DFT results

Calculations on the (1 0 0) surface of PdAuAg (C2) (4.6 Å thick film) with HSE06 (remark: doubtful: it includes the strain energy of another functional's geometry) yield a surface energy of 1.01 J/m². Calculations on the (11-20) surface of RhCo3Ni2 (P3m1) (3.8 Å thick film) with r2SCAN yield a surface energy of 2.41 J/m². Calculations on the (1 0 0) surface of Ti2RuSi2 (P4/mbm) (12.3 Å thick film) with PET-MAD-S 1.6 (machine-learned potential) yield a surface energy of 2.50 J/m². With HSE06, we obtain for the (001) surface of Ni2SeTe2 (P-1) (19.9 Å film) (remark: doubtful: it includes the strain energy of another functional's geometry) a surface energy of 0.13 J/m². Calculations on the (10-10) surface of FeCoSi (P-62m) (15.2 Å thick film) with PBEsol yield a surface energy of 2.83 J/m². Calculations on the (0 1 0) surface of Co5PdNi6 (Cmmm) (10.4 Å thick film) with PET-OMat-S (machine-learned potential) yield a surface energy of 2.58 J/m². Calculations on the (11-20) surface of TiCrC (R3m) (7.4 Å thick film) with LDA (remark: doubtful: it includes the strain energy of another functional's geometry) yield a surface energy of 3.31 J/m². Calculations on the (110) surface of Fe3Ge (Fm-3m) (8.0 Å film) with LDA (remark: doubtful: it includes the strain energy of another functional's geometry) yield a surface energy of 2.51 J/m². Calculations on the (1 0 0) surface of AgPS (Pnma) (17.7 Å thick film) with MS-B86bl (remark: doubtful: it includes the strain energy of another functional's geometry) yield a surface energy of 0.09 J/m². With WC, we obtain for the (1 0 1) surface of VNi (P4/nmm) (10.3 Å thick film) (remark: doubtful: it includes the strain energy of another functional's geometry) a surface energy of 3.40 J/m². Calculations on the (11-20) surface of ScPdGa (P-6m2) (6.5 Å film) with r2SCAN yield a surface energy of 1.66 J/m². Calculations on the (1 0 0) surface of Sc5AsSe5 (C2/m) (5.7 Å thick film) with HSE12s (remark: doubtful: it includes the strain energy of another functional's geometry) yield a surface energy of 1.38 J/m². Calculations on the (1 1 0) surface of Zr4ZnIn (C2/m) (10.9 Å thick film) with MACE-MPA-0 (machine-learned potential) yield a surface energy of 1.55 J/m². With r2SCAN+D3(BJ)+SOC, we obtain for the (11-20) surface of In2GaNSb2 (P3m1) (4.1 Å thick film) (remark: doubtful: it includes the strain energy of another functional's geometry) a surface energy of 0.31 J/m². With r2SCAN+D3(BJ), we obtain for the (1 0 0) surface of In2Al3N5 (C2) (10.9 Å thick film) a surface energy of 3.08 J/m². Calculations on the (11-20) surface of In5Te2SeS2 (R-3m) (8.3 Å thick film) with r2SCAN yield a surface energy of 0.21 J/m². With r2SCAN, we obtain for the (1 0 0) surface of strontium trisulfide (Aea2) (6.7 Å thick film) a surface energy of 0.32 J/m². Calculations on the (100) surface of SrAg2GaSi (I4mm) (6.7 Å film) with r2SCAN yield a surface energy of 0.98 J/m². Calculations on the (11-20) surface of Li4SrBi2 (R-3m) (11.9 Å thick film) with HSE06 yield a surface energy of 0.63 J/m². Calculations on the (110) surface of Au2Cu3 (Immm) (8.6 Å film) with MACE-MPA-0 (machine-learned potential) yield a surface energy of 0.93 J/m². Experimentally, Cu0.6Au0.4 (alloy) has a mean surface energy of 0.93 J/m² (1123 K). Calculations on the (0 0 1) surface of strontium nitride fluoride (Fd-3m) (10.6 Å thick film) with r2SCAN yield a surface energy of 0.54 J/m². With PBEsol, we obtain for the (11-20) surface of Ti4InSbN2 (P-6m2) (4.7 Å thick film) a surface energy of 1.71 J/m². Calculations on the (001) surface of K2HgCl4 (C2/m) (20.6 Å film) with LDA (remark: doubtful: it includes the strain energy of another functional's geometry) yield a surface energy of 0.14 J/m². With optB88-vdW, we obtain for the (0 1 0) surface of YScMn2CSi2 (Cm) (9.2 Å thick film) (remark: doubtful: it includes the strain energy of another functional's geometry) a surface energy of 2.30 J/m². With HSE06, we obtain for the (1 0 0) surface of ZrPd2Au (I4/mmm) (8.1 Å thick film) (remark: doubtful: it includes the strain energy of another functional's geometry) a surface energy of 1.87 J/m². Calculations on the (010) surface of In5Cl3I2 (C2/m) (9.5 Å film) with PBEsol yield a surface energy of 0.10 J/m². With PET-OMat-S (machine-learned potential), we obtain for the (1 0 1) surface of Sr3Ti2O6 (I4/mmm) (11.5 Å thick film) a surface energy of 0.72 J/m². Calculations on the (1 0 0) surface of MgRh2Zn2 (P4/mbm) (13.8 Å thick film) with PBEsol yield a surface energy of 1.69 J/m². With r2SCAN+SOC, we obtain for the (1 1 0) surface of RuPdAs (F-43m) (12.1 Å thick film) (remark: doubtful: it includes the strain energy of another functional's geometry) a surface energy of 1.49 J/m². Calculations on the (0001) surface of BaMg3 (P63/mmc) (8.0 Å film) with PBEsol (remark: doubtful: the cell, or its vacuum, may be too small for this result) yield a surface energy of 0.52 J/m². With PBEsol, we obtain for the (1 1 0) surface of NaAgC2 (P4/mmm) (7.9 Å thick film) a surface energy of 0.18 J/m². With PET-OMat-S (machine-learned potential), we obtain for the (1 0 0) surface of PdAuAg4 (C2/m) (8.5 Å thick film) a surface energy of 0.90 J/m².